a collision-limit estimate on CCSD(T)//PBE0-D3(BJ) predicts that the gas-phase reaction MoOF3 → MoF3 + O (remark: not checked against measurements) has a log10 of an upper bound on the high-pressure rate constant in s⁻¹ (200 °C) of -47.3, a log10 of an upper bound on the high-pressure rate constant in s⁻¹ (300 °C) of -36.1 and a log10 of an upper bound on the high-pressure rate constant in s⁻¹ (400 °C) of -28.3.
a collision-limit estimate on r2SCAN-D4//PBE0-D3(BJ) gives the gas-phase reaction Ti(C5Me5)Et3 → Ti(C5Me5)Et2 + Et (remark: not checked against measurements) a log10 of an upper bound on the high-pressure rate constant in s⁻¹ (200 °C) of -2.1, a log10 of an upper bound on the high-pressure rate constant in s⁻¹ (300 °C) of 1.7 and a log10 of an upper bound on the high-pressure rate constant in s⁻¹ (400 °C) of 4.3.
a collision-limit estimate on r2SCAN-D4//PBE0-D3(BJ) gives the gas-phase reaction LaBr2 → LaBr + Br (remark: not checked against measurements; a ground state's spin is unsure) a log10 of an upper bound on the high-pressure rate constant in s⁻¹ (200 °C) of -34.3, a log10 of an upper bound on the high-pressure rate constant in s⁻¹ (300 °C) of -25.7 and a log10 of an upper bound on the high-pressure rate constant in s⁻¹ (400 °C) of -19.6.
a collision-limit estimate on PBE0-D3(BJ) predicts that the gas-phase reaction CoCp(CO)2 → Co(CO)2 + Cp (remark: not checked against measurements) has a log10 of an upper bound on the high-pressure rate constant in s⁻¹ (200 °C) of -16.7, a log10 of an upper bound on the high-pressure rate constant in s⁻¹ (300 °C) of -10.3 and a log10 of an upper bound on the high-pressure rate constant in s⁻¹ (400 °C) of -5.9.
a collision-limit estimate on r2SCAN-D4//PBE0-D3(BJ) gives the gas-phase reaction CoCp2 → CoCp + Cp (remark: not checked against measurements; a ground state's spin is unsure) a log10 of an upper bound on the high-pressure rate constant in s⁻¹ (200 °C) of -22.7, a log10 of an upper bound on the high-pressure rate constant in s⁻¹ (300 °C) of -15.2 and a log10 of an upper bound on the high-pressure rate constant in s⁻¹ (400 °C) of -10.0.
a collision-limit estimate on CCSD(T)//PBE0-D3(BJ) gives the gas-phase reaction AlCl2(SMe) → AlCl2 + SMe (remark: not checked against measurements) a log10 of an upper bound on the high-pressure rate constant in s⁻¹ (200 °C) of -22.2, a log10 of an upper bound on the high-pressure rate constant in s⁻¹ (300 °C) of -15.1 and a log10 of an upper bound on the high-pressure rate constant in s⁻¹ (400 °C) of -10.1.
a collision-limit estimate on r2SCAN-D4//PBE0-D3(BJ) predicts that the gas-phase reaction Ir(C5Me5)(cod) → Ir(cod) + C5Me5 (cod: 1,5-cyclooctadiene) (remark: not checked against measurements) has a log10 of an upper bound on the high-pressure rate constant in s⁻¹ (200 °C) of -27.2, a log10 of an upper bound on the high-pressure rate constant in s⁻¹ (300 °C) of -18.6 and a log10 of an upper bound on the high-pressure rate constant in s⁻¹ (400 °C) of -12.6.
a collision-limit estimate on ωB97M(2)//PBE0-D3(BJ) gives the gas-phase reaction Nb(NEt2)5 → Nb(NEt2)4 + NEt2 (remark: not checked against measurements) a log10 of an upper bound on the high-pressure rate constant in s⁻¹ (200 °C) of -0.9, a log10 of an upper bound on the high-pressure rate constant in s⁻¹ (300 °C) of 3.0 and a log10 of an upper bound on the high-pressure rate constant in s⁻¹ (400 °C) of 5.8.
a collision-limit estimate on r2SCAN-D4//PBE0-D3(BJ) gives the gas-phase reaction Ca(EtCp)2 → Ca(EtCp) + EtCp (remark: not checked against measurements) a log10 of an upper bound on the high-pressure rate constant in s⁻¹ (200 °C) of -21.0, a log10 of an upper bound on the high-pressure rate constant in s⁻¹ (300 °C) of -13.7 and a log10 of an upper bound on the high-pressure rate constant in s⁻¹ (400 °C) of -8.6.
a collision-limit estimate on ωB97M(2)//PBE0-D3(BJ) gives the gas-phase reaction BH3(OMe2) → BH3 + Me2O (remark: not checked against measurements) a log10 of an upper bound on the high-pressure rate constant in s⁻¹ (200 °C) of 8.4, a log10 of an upper bound on the high-pressure rate constant in s⁻¹ (300 °C) of 9.9 and a log10 of an upper bound on the high-pressure rate constant in s⁻¹ (400 °C) of 11.0.
a collision-limit estimate on r2SCAN-D4//PBE0-D3(BJ) predicts that the gas-phase reaction Ir(thd)(cod) → Ir(thd) + cod (cod: 1,5-cyclooctadiene, thd: 2,2,6,6-tetramethyl-3,5-heptanedionato) (remark: not checked against measurements) has a log10 of an upper bound on the high-pressure rate constant in s⁻¹ (200 °C) of -33.7, a log10 of an upper bound on the high-pressure rate constant in s⁻¹ (300 °C) of -24.1 and a log10 of an upper bound on the high-pressure rate constant in s⁻¹ (400 °C) of -17.4.
a collision-limit estimate on CCSD(T)//PBE0-D3(BJ) gives the gas-phase reaction W(nPr)F5 → WF5 + nPr (remark: not checked against measurements) a log10 of an upper bound on the high-pressure rate constant in s⁻¹ (200 °C) of -1.0, a log10 of an upper bound on the high-pressure rate constant in s⁻¹ (300 °C) of 2.8 and a log10 of an upper bound on the high-pressure rate constant in s⁻¹ (400 °C) of 5.4.